Computed values

formula  symmetry  case  functional  result
HgTaS₂  Pmc2₁, no. 26  wavelength: 1425, thickness: 10  r2SCAN, from the optical spectrum  plasma frequency of the conduction electrons 3.35 eV
YGeTe₄  P4/nmm, no. 129  -  r2SCAN+D4  net spin moment 0.00 μB per atom